Computed values

Q: What does r2SCAN on HSE06 geometries give for a defect pair of O-site C and Hf-site W in monoclinic hafnium oxide (P2_1/c) (charge -2, spin 1, on the O site with 4 Hf at a mean 2.20 Å, about C1 symmetry, nucleus: W with 1 C at 2.04 Å and 6 O at 2.07 to 2.23 Å, part of the defect and with the most spin) (remark: transition-metal guests' couplings missed their lab check; the orbital term is left out, and may be large; the isotropic part lacks core polarization; in a test radical the isotropic part was over 25% off the all-electron value)?
A: The dipolar hyperfine constant T(¹⁸³W) (A∥ = A_iso + 2T) is -7.63 MHz.